## Al3Ga5N4P4 in R3m
SevenNet-0 (machine-learned potential) results
minimum optical phonon frequency ω_min at the Γ point (imaginary modes negative): 38.11 cm⁻¹